When rhombohedral TaWCo$_3$Cu (R3m) is calculated with r2SCAN+rVV10, the net moment is 1.05 μB/atom. We ran N12 on ScTaCo4Ga2 (P-6m2) and found that its net moment is 0.07 μB/atom.